First-principles data

low-density amorphous InGaZnO4 (4.75 g/cm³), O atom (neighbours Ga at 1.83 Å (which has 4 O), Zn at 1.96 Å (4 O), In at 2.18 Å (3 O); 3.1 Å from the defect) at an O vacancy holding one H (charge 0; as H on metal; the missing O was bonded to 2 In and 1 Zn; nearest metals In at 2.1 Å, Zn at 2.5 Å, In at 2.5 Å, Zn at 2.6 Å and Zn at 3.7 Å) by r²SCAN (remark: not checked against measurements; a learned potential made the glass; this form is never the stable one in HSE06) => ¹⁷O isotropic hyperfine coupling constant -77.0 MHz, principal value of A(¹⁷O) with the smallest magnitude -65.0 MHz, principal ¹⁷O HFCC (middle in magnitude) -65.0 MHz, ¹⁷O hyperfine tensor eigenvalue of greatest magnitude -101 MHz